Computed values

Crystal & Symmetry & Case & Theory & Length of the slip vector, b [Å] \\
\hline
ZnSe & F-43m, No. 216 & shear displacement of 1/6[11-2] across the (111) slip plane, twinning-type slip in the glide set, adjacent to an intrinsic stacking fault & DFT (r2SCAN) & 2.313 \\